Formula, Symmetry, Method, Theoretical band gap [eV]
ThCeO4, Fd-3m, HSE06, 3.5